Calculated properties

Mg₆Rh₅ (space group I4/mmm) / r²SCAN / volume: 15.3 Å³ per atom
ordered BaHf₀.₇₅Ti₀.₂₅O₃ (space group Amm2) / HSE06 / volume: 14.2 Å³ per atom